Calculated properties

Formula, Space group, Theory, Volume per atom [Å3/atom]
Th2Cr2C3, C2/m, r2SCAN meta-GGA, 14.8
ScCo4B, "P6/mmm, #191", r2SCAN meta-GGA, 11.6